First-principles data

According to r²SCAN+rVV10, Co(0001) on BaSO4(100) (baryte structure) has a vertical distance across the interface of 2.06 Å.

At the r²SCAN+rVV10 level, a Pt3Sn(111) coating on thortveitite-structured Y2Si2O7(110) shows a vertical distance across the interface of 2.35 Å.